r2SCAN meta-GGA run on LaNi2SbN in Cmcm, #63 finished: formation energy = -0.72 eV atom⁻¹